We ran r2SCAN with a full core hole on an O atom (of a hydroxyl; neighbours In at 2.20 Å (which has 6 O), In at 2.22 Å (6 O), In at 2.22 Å (6 O); H at 0.982 Å; 0.98 Å from the defect) at interstitial H (charge +1; as a hydroxyl; nearest metals Zn at 2.4 Å, Zn at 2.4 Å, In at 2.7 Å, In at 2.7 Å and In at 2.7 Å) in amorphous InGaZnO4 of low density (5.24 g/cm³) (1 eV broadening, energy scale calibrated to ZnO's measured peak) (remark: such values missed their lab check; a learned potential made the glass) and found that its rising-edge energy at 0.25 Mb in the O K-edge absorption spectrum is 533.40 eV, its O K-edge absorption centroid position in the 528–548 eV window is 539.48 eV, its X-ray absorption peak energy E_p (O K edge, 1st of 2 peaks) is 535.3 eV and its O K-edge absorption peak energy (2nd of 2 peaks) is 539.1 eV. When an O atom (neighbours Zn at 1.91 Å (which has 4 O), Zn at 2.00 Å (5 O), In at 2.11 Å (6 O), Zn at 2.40 Å (5 O)) in non-crystalline In-Zn oxide of metal composition In:Zn = 1:2 (quenched sample no. 3, free of defects, convolved with a 1 eV broadening function, energies calibrated on the observed peak of ZnO) is calculated with r2SCAN with half a core hole (remark: such values missed their lab check; a learned potential made the glass), the rising-edge energy at 0.25 Mb in the O K-edge absorption spectrum is 531.71 eV, the O K-edge absorption centroid position in the 528–548 eV window is 538.56 eV, the X-ray absorption peak energy E_p (O K edge, 1st of 2 peaks) is 534.1 eV and the O K-edge absorption peak energy (2nd of 2 peaks) is 539.4 eV. We ran r2SCAN with half a core hole on an O atom (neighbours Ga at 1.86 Å (which has 4 O), Ga at 1.92 Å (5 O), In at 2.05 Å (5 O)) in non-crystalline In-Ga oxide of metal composition In:Ga = 1:5 (quenched sample no. 1, free of defects, convolved with a 1 eV broadening function, energies calibrated on the observed peak of ZnO) (remark: such values missed their lab check; a learned potential made the glass) and found that its rising-edge energy at 0.25 Mb in the O K-edge absorption spectrum is 532.04 eV, its O K-edge absorption centroid position in the 528–548 eV window is 539.32 eV, its X-ray absorption peak energy E_p (O K edge, 1st of 2 peaks) is 533.3 eV and its O K-edge absorption peak energy (2nd of 2 peaks) is 538.0 eV. We ran r2SCAN with a full core hole on an O atom (neighbours Ga at 1.92 Å (which has 4 O), Ga at 1.92 Å (4 O), Zn at 2.04 Å (5 O), Zn at 2.08 Å (4 O)) in non-crystalline Ga-Zn oxide of metal composition Ga:Zn = 1:1 (quenched sample no. 3, free of defects, convolved with a 1 eV broadening function, energies calibrated on the observed peak of ZnO) (remark: such values missed their lab check; a learned potential made the glass) and found that its rising-edge energy at 0.25 Mb in the O K-edge absorption spectrum is 533.22 eV, its O K-edge absorption centroid position in the 528–548 eV window is 538.58 eV, its X-ray absorption peak energy E_p (O K edge, 1st of 2 peaks) is 534.9 eV and its O K-edge absorption peak energy (2nd of 2 peaks) is 537.7 eV. We ran r2SCAN with half a core hole on an O atom (neighbours Ga at 1.93 Å (which has 4 O), In at 2.20 Å (5 O), In at 2.37 Å (5 O), In at 2.42 Å (6 O); 3.18 Å from the defect) at an O vacancy (charge 0; the missing O was bonded to 2 In and 2 Ga; nearest metals Ga at 1.7 Å, In at 2.3 Å, Ga at 2.4 Å, In at 2.5 Å and Ga at 3.5 Å) in non-crystalline In-Ga oxide of metal composition In:Ga = 3:1 (convolved with a 1 eV broadening function, energies calibrated on the observed peak of ZnO) (remark: such values missed their lab check; a learned potential made the glass; the structure isn't a minimum in HSE06; it may ionize in a larger cell) and found that its rising-edge energy at 0.25 Mb in the O K-edge absorption spectrum is 531.68 eV, its O K-edge absorption centroid position in the 528–548 eV window is 537.97 eV, its X-ray absorption peak energy E_p (O K edge, 1st of 2 peaks) is 533.2 eV and its O K-edge absorption peak energy (2nd of 2 peaks) is 538.8 eV. We ran r2SCAN with a full core hole on an O atom (neighbours In at 2.09 Å (which has 5 O), In at 2.10 Å (5 O), In at 2.13 Å (5 O), In at 2.26 Å (5 O); 2.72 Å from the defect) at an O vacancy (charge 0; the missing O was bonded to 3 In and 2 Zn; nearest metals In at 1.5 Å, In at 2.3 Å, In at 2.4 Å, Zn at 2.4 Å and Zn at 2.5 Å) in amorphous In-Ga-Zn oxide (In:Ga:Zn = 4:1:1) (1 eV broadening, energy scale calibrated to ZnO's measured peak) (remark: such values missed their lab check; a learned potential made the glass) and found that its rising-edge energy at 0.25 Mb in the O K-edge absorption spectrum is 531.89 eV, its O K-edge absorption centroid position in the 528–548 eV window is 538.43 eV, its X-ray absorption peak energy E_p (O K edge, 1st of 3 peaks) is 533.2 eV, its O K-edge absorption peak energy (2nd of 3 peaks) is 539.5 eV and its energy of the 3rd of 3 peaks in the O K-edge XAS spectrum is 546.5 eV. We ran LAK with a full core hole on r2SCAN geometries on an O atom (neighbours Zn at 1.90 Å (which has 4 O), Ga at 1.97 Å (5 O), Zn at 2.02 Å (4 O), Zn at 2.24 Å (4 O)) in amorphous Ga-Zn oxide (Ga:Zn = 1:2) (defect-free, quenched sample 2, 1 eV broadening, energy scale calibrated to ZnO's measured peak) (remark: such values missed their lab check; a learned potential made the glass) and found that its rising-edge energy at 0.25 Mb in the O K-edge absorption spectrum is 532.12 eV, its O K-edge absorption centroid position in the 528–548 eV window is 538.35 eV, its X-ray absorption peak energy E_p (O K edge, 1st of 4 peaks) is 533.7 eV, its O K-edge absorption peak energy (2nd of 4 peaks) is 537.7 eV, its energy of the 3rd of 4 peaks in the O K-edge XAS spectrum is 541.8 eV and its energy of the 4th of 4 peaks in the oxygen K-edge X-ray absorption spectrum is 545.9 eV. We ran LAK with a full core hole on r2SCAN geometries on an O atom (neighbours Ga at 1.84 Å (which has 5 O), Ga at 1.88 Å (4 O), Zn at 1.96 Å (4 O)) in non-crystalline Ga-Zn oxide of metal composition Ga:Zn = 2:1 (quenched sample no. 7, free of defects, convolved with a 1 eV broadening function, energies calibrated on the observed peak of ZnO) (remark: such values missed their lab check; a learned potential made the glass) and found that its rising-edge energy at 0.25 Mb in the O K-edge absorption spectrum is 532.65 eV, its O K-edge absorption centroid position in the 528–548 eV window is 538.77 eV, its X-ray absorption peak energy E_p (O K edge, 1st of 3 peaks) is 534.6 eV, its O K-edge absorption peak energy (2nd of 3 peaks) is 538.1 eV and its energy of the 3rd of 3 peaks in the O K-edge XAS spectrum is 546.3 eV. We ran LAK with a full core hole on r2SCAN geometries on an O atom (neighbours In at 2.07 Å (which has 5 O), In at 2.18 Å (6 O), In at 2.18 Å (6 O); 1.93 Å from the defect) at an O vacancy (charge +2; the missing O was bonded to 4 In; nearest metals In at 2.1 Å, In at 2.2 Å, In at 2.5 Å, In at 2.7 Å and In at 3.0 Å) in amorphous In-Ga-Zn oxide (In:Ga:Zn = 10:1:1) (1 eV broadening, energy scale calibrated to ZnO's measured peak) (remark: such values missed their lab check; a learned potential made the glass; includes a lasting rearrangement of the glass) and found that its rising-edge energy at 0.25 Mb in the O K-edge absorption spectrum is 531.09 eV, its O K-edge absorption centroid position in the 528–548 eV window is 538.36 eV, its X-ray absorption peak energy E_p (O K edge, 1st of 4 peaks) is 532.8 eV, its O K-edge absorption peak energy (2nd of 4 peaks) is 537.0 eV, its energy of the 3rd of 4 peaks in the O K-edge XAS spectrum is 539.9 eV and its energy of the 4th of 4 peaks in the oxygen K-edge X-ray absorption spectrum is 544.8 eV. When the mean spectrum of 8 random O atoms in amorphous In-Zn oxide (In:Zn = 5:1) (defect-free, quenched sample 1, 1 eV broadening, energy scale calibrated to ZnO's measured peak) is calculated with LAK with a full core hole on r2SCAN geometries (remark: such values missed their lab check; a learned potential made the glass), the rising-edge energy at 0.25 Mb in the O K-edge absorption spectrum is 531.37 eV, the O K-edge absorption centroid position in the 528–548 eV window is 538.21 eV, the X-ray absorption peak energy E_p (O K edge, 1st of 2 peaks) is 533.1 eV and the O K-edge absorption peak energy (2nd of 2 peaks) is 537.2 eV. We ran r2SCAN with a full core hole on an O atom (neighbours Ga at 1.87 Å (which has 4 O), Zn at 1.97 Å (4 O), Zn at 2.07 Å (5 O), In at 2.36 Å (6 O)) in amorphous oxide with a metal composition of In:Ga:Zn = 2:2:1 (quenched sample no. 7, free of defects, convolved with a 1 eV broadening function, energies calibrated on the observed peak of ZnO) (remark: such values missed their lab check; a learned potential made the glass) and found that its rising-edge energy at 0.25 Mb in the O K-edge absorption spectrum is 532.57 eV, its O K-edge absorption centroid position in the 528–548 eV window is 538.24 eV and its O K-edge NEXAFS peak energy (sole peak) is 536.9 eV. We ran r2SCAN with half a core hole on an O atom (neighbours Zn at 2.05 Å (which has 4 O), In at 2.12 Å (6 O), In at 2.15 Å (5 O), In at 2.31 Å (7 O)) in non-crystalline In-Zn oxide of metal composition In:Zn = 1:1 (quenched sample no. 7, free of defects, convolved with a 1 eV broadening function, energies calibrated on the observed peak of ZnO) (remark: such values missed their lab check; a learned potential made the glass) and found that its rising-edge energy at 0.25 Mb in the O K-edge absorption spectrum is 531.27 eV, its O K-edge absorption centroid position in the 528–548 eV window is 538.53 eV, its X-ray absorption peak energy E_p (O K edge, 1st of 4 peaks) is 533.4 eV, its O K-edge absorption peak energy (2nd of 4 peaks) is 536.3 eV, its energy of the 3rd of 4 peaks in the O K-edge XAS spectrum is 539.7 eV and its energy of the 4th of 4 peaks in the oxygen K-edge X-ray absorption spectrum is 546.1 eV. When an O atom (of a hydroxyl; neighbours In at 2.17 Å (which has 6 O), In at 2.19 Å (6 O), In at 2.24 Å (6 O); H at 1.013 Å; 1.01 Å from the defect) at interstitial H (charge +1; as a hydroxyl; nearest metals In at 2.4 Å, In at 2.6 Å, In at 2.7 Å, In at 2.7 Å and Ga at 2.9 Å) in amorphous In-Ga oxide (In:Ga = 2:1) (1 eV broadening, energy scale calibrated to ZnO's measured peak) is calculated with r2SCAN with a full core hole (remark: such values missed their lab check; a learned potential made the glass), the rising-edge energy at 0.25 Mb in the O K-edge absorption spectrum is 533.28 eV, the O K-edge absorption centroid position in the 528–548 eV window is 539.54 eV, the X-ray absorption peak energy E_p (O K edge, 1st of 4 peaks) is 534.5 eV, the O K-edge absorption peak energy (2nd of 4 peaks) is 538.1 eV, the energy of the 3rd of 4 peaks in the O K-edge XAS spectrum is 540.1 eV and the energy of the 4th of 4 peaks in the oxygen K-edge X-ray absorption spectrum is 546.8 eV. We ran r2SCAN with a full core hole on an O atom (neighbours Ga at 1.85 Å (which has 4 O), Zn at 1.92 Å (5 O), In at 2.04 Å (5 O); 3.28 Å from the defect) at an O vacancy (charge 0; the missing O was bonded to 1 In, 1 Ga and 2 Zn; nearest metals Ga at 1.6 Å, In at 1.6 Å, Zn at 2.7 Å, Zn at 2.9 Å and Ga at 3.1 Å) in amorphous oxide with a metal composition of In:Ga:Zn = 1:1:2 (convolved with a 1 eV broadening function, energies calibrated on the observed peak of ZnO) (remark: such values missed their lab check; a learned potential made the glass) and found that its rising-edge energy at 0.25 Mb in the O K-edge absorption spectrum is 531.61 eV, its O K-edge absorption centroid position in the 528–548 eV window is 538.79 eV, its X-ray absorption peak energy E_p (O K edge, 1st of 4 peaks) is 532.7 eV, its O K-edge absorption peak energy (2nd of 4 peaks) is 537.3 eV, its energy of the 3rd of 4 peaks in the O K-edge XAS spectrum is 541.4 eV and its energy of the 4th of 4 peaks in the oxygen K-edge X-ray absorption spectrum is 545.9 eV. We ran r2SCAN with a full core hole on an O atom (of a hydroxyl; neighbours Zn at 2.13 Å (which has 5 O), In at 2.17 Å (6 O), In at 2.27 Å (6 O); H at 0.978 Å; 0.98 Å from the defect) at interstitial H (charge +1; as a hydroxyl; nearest metals Zn at 2.4 Å, In at 2.5 Å, Zn at 2.5 Å, In at 2.9 Å and Zn at 3.1 Å) in non-crystalline In-Zn oxide of metal composition In:Zn = 2:1 (convolved with a 1 eV broadening function, energies calibrated on the observed peak of ZnO) (remark: such values missed their lab check; a learned potential made the glass) and found that its rising-edge energy at 0.25 Mb in the O K-edge absorption spectrum is 533.52 eV, its O K-edge absorption centroid position in the 528–548 eV window is 539.32 eV, its X-ray absorption peak energy E_p (O K edge, 1st of 3 peaks) is 536.6 eV, its O K-edge absorption peak energy (2nd of 3 peaks) is 538.5 eV and its energy of the 3rd of 3 peaks in the O K-edge XAS spectrum is 543.7 eV. When an O atom (neighbours Zn at 1.92 Å (which has 4 O), Zn at 2.03 Å (4 O), In at 2.05 Å (4 O)) in amorphous oxide with a metal composition of In:Ga:Zn = 1:3:2 (quenched sample no. 7, free of defects, convolved with a 1 eV broadening function, energies calibrated on the observed peak of ZnO) is calculated with r2SCAN with a full core hole (remark: such values missed their lab check; a learned potential made the glass), the rising-edge energy at 0.25 Mb in the O K-edge absorption spectrum is 531.32 eV, the O K-edge absorption centroid position in the 528–548 eV window is 538.14 eV, the X-ray absorption peak energy E_p (O K edge, 1st of 3 peaks) is 534.2 eV, the O K-edge absorption peak energy (2nd of 3 peaks) is 537.8 eV and the energy of the 3rd of 3 peaks in the O K-edge XAS spectrum is 544.8 eV. We ran r2SCAN with half a core hole on an O atom (neighbours Ga at 1.92 Å (which has 4 O), In at 2.15 Å (5 O), Ga at 2.18 Å (5 O), In at 2.19 Å (5 O); 2.5 Å from the defect) at an O vacancy (charge +2; the missing O was bonded to 1 In and 2 Ga; nearest metals In at 2.2 Å, Ga at 2.7 Å, Ga at 2.8 Å, In at 3.3 Å and Ga at 3.5 Å) in amorphous oxide with a metal composition of In:Ga:Zn = 1:4:1 (convolved with a 1 eV broadening function, energies calibrated on the observed peak of ZnO) (remark: such values missed their lab check; a learned potential made the glass) and found that its rising-edge energy at 0.25 Mb in the O K-edge absorption spectrum is 531.58 eV, its O K-edge absorption centroid position in the 528–548 eV window is 538.93 eV, its X-ray absorption peak energy E_p (O K edge, 1st of 3 peaks) is 535.6 eV, its O K-edge absorption peak energy (2nd of 3 peaks) is 540.9 eV and its energy of the 3rd of 3 peaks in the O K-edge XAS spectrum is 547.0 eV. When an O atom (neighbours Zn at 1.89 Å (which has 4 O), Zn at 1.95 Å (4 O), Zn at 1.98 Å (4 O), Zn at 2.05 Å (4 O); 3.9 Å from the defect) at an O vacancy (charge +2; the missing O was bonded to 2 In and 2 Zn; nearest metals In at 2.2 Å, Zn at 2.2 Å, In at 2.4 Å, Zn at 2.5 Å and Zn at 3.2 Å) in non-crystalline In-Zn oxide of metal composition In:Zn = 1:5 (convolved with a 1 eV broadening function, energies calibrated on the observed peak of ZnO) is calculated with r2SCAN with half a core hole (remark: such values missed their lab check; a learned potential made the glass; the structure isn't a minimum in HSE06), the rising-edge energy at 0.25 Mb in the O K-edge absorption spectrum is 531.69 eV, the O K-edge absorption centroid position in the 528–548 eV window is 538.94 eV, the X-ray absorption peak energy E_p (O K edge, 1st of 2 peaks) is 536.2 eV and the O K-edge absorption peak energy (2nd of 2 peaks) is 543.7 eV. When an O atom (neighbours Ga at 1.86 Å (which has 4 O), Ga at 2.12 Å (5 O), In at 2.18 Å (6 O), In at 2.20 Å (6 O)) in non-crystalline In-Ga oxide of metal composition In:Ga = 1:2 (quenched sample no. 1, free of defects, convolved with a 1 eV broadening function, energies calibrated on the observed peak of ZnO) is calculated with LAK with a full core hole on r2SCAN geometries (remark: such values missed their lab check; a learned potential made the glass), the rising-edge energy at 0.25 Mb in the O K-edge absorption spectrum is 532.37 eV, the O K-edge absorption centroid position in the 528–548 eV window is 538.72 eV, the X-ray absorption peak energy E_p (O K edge, 1st of 3 peaks) is 534.4 eV, the O K-edge absorption peak energy (2nd of 3 peaks) is 539.1 eV and the energy of the 3rd of 3 peaks in the O K-edge XAS spectrum is 544.5 eV. When an O atom (neighbours Ga at 1.99 Å (which has 5 O), Ga at 2.02 Å (5 O), Zn at 2.12 Å (4 O), In at 2.25 Å (6 O)) in amorphous oxide with a metal composition of In:Ga:Zn = 3:1:2 (quenched sample no. 7, free of defects, convolved with a 1 eV broadening function, energies calibrated on the observed peak of ZnO) is calculated with r2SCAN with half a core hole (remark: such values missed their lab check; a learned potential made the glass), the rising-edge energy at 0.25 Mb in the O K-edge absorption spectrum is 531.95 eV, the O K-edge absorption centroid position in the 528–548 eV window is 538.95 eV, the X-ray absorption peak energy E_p (O K edge, 1st of 4 peaks) is 534.7 eV, the O K-edge absorption peak energy (2nd of 4 peaks) is 536.0 eV, the energy of the 3rd of 4 peaks in the O K-edge XAS spectrum is 540.3 eV and the energy of the 4th of 4 peaks in the oxygen K-edge X-ray absorption spectrum is 546.0 eV. When an O atom (neighbours Zn at 1.94 Å (which has 4 O), In at 2.10 Å (6 O), In at 2.13 Å (6 O), In at 2.32 Å (6 O)) in amorphous oxide with a metal composition of In:Ga:Zn = 2:1:3 (quenched sample no. 1, free of defects, convolved with a 1 eV broadening function, energies calibrated on the observed peak of ZnO) is calculated with r2SCAN with half a core hole (remark: such values missed their lab check; a learned potential made the glass), the rising-edge energy at 0.25 Mb in the O K-edge absorption spectrum is 531.79 eV, the O K-edge absorption centroid position in the 528–548 eV window is 538.68 eV, the X-ray absorption peak energy E_p (O K edge, 1st of 2 peaks) is 533.6 eV and the O K-edge absorption peak energy (2nd of 2 peaks) is 539.3 eV. When an O atom (neighbours Ga at 1.83 Å (which has 4 O), Ga at 1.85 Å (4 O), Zn at 2.04 Å (4 O)) in amorphous Ga-Zn oxide (Ga:Zn = 5:1) (defect-free, quenched sample 2, 1 eV broadening, energy scale calibrated to ZnO's measured peak) is calculated with r2SCAN with half a core hole (remark: such values missed their lab check; a learned potential made the glass), the rising-edge energy at 0.25 Mb in the O K-edge absorption spectrum is 532.57 eV, the O K-edge absorption centroid position in the 528–548 eV window is 539.26 eV, the X-ray absorption peak energy E_p (O K edge, 1st of 3 peaks) is 535.4 eV, the O K-edge absorption peak energy (2nd of 3 peaks) is 540.7 eV and the energy of the 3rd of 3 peaks in the O K-edge XAS spectrum is 544.3 eV. We ran r2SCAN with half a core hole on an O atom (neighbours Zn at 1.88 Å (which has 3 O), Ga at 1.94 Å (4 O), Zn at 2.13 Å (5 O), Zn at 2.15 Å (4 O); 2.12 Å from the defect) at an O vacancy (charge +2; the missing O was bonded to 4 Zn; nearest metals Zn at 1.9 Å, Zn at 2.0 Å, Zn at 2.3 Å, Zn at 2.4 Å and Ga at 2.9 Å) in non-crystalline Ga-Zn oxide of metal composition Ga:Zn = 1:5 (convolved with a 1 eV broadening function, energies calibrated on the observed peak of ZnO) (remark: such values missed their lab check; a learned potential made the glass) and found that its rising-edge energy at 0.25 Mb in the O K-edge absorption spectrum is 531.94 eV, its O K-edge absorption centroid position in the 528–548 eV window is 538.70 eV, its X-ray absorption peak energy E_p (O K edge, 1st of 2 peaks) is 537.0 eV and its O K-edge absorption peak energy (2nd of 2 peaks) is 542.1 eV. When an O atom (neighbours In at 2.06 Å (which has 5 O), In at 2.17 Å (6 O), Zn at 2.17 Å (5 O), In at 2.18 Å (6 O)) in amorphous In-Ga-Zn oxide (In:Ga:Zn = 4:2:3) (defect-free, quenched sample 6, 1 eV broadening, energy scale calibrated to ZnO's measured peak) is calculated with LAK with a full core hole on r2SCAN geometries (remark: such values missed their lab check; a learned potential made the glass), the rising-edge energy at 0.25 Mb in the O K-edge absorption spectrum is 531.53 eV, the O K-edge absorption centroid position in the 528–548 eV window is 538.46 eV, the X-ray absorption peak energy E_p (O K edge, 1st of 4 peaks) is 533.8 eV, the O K-edge absorption peak energy (2nd of 4 peaks) is 538.2 eV, the energy of the 3rd of 4 peaks in the O K-edge XAS spectrum is 540.0 eV and the energy of the 4th of 4 peaks in the oxygen K-edge X-ray absorption spectrum is 541.9 eV.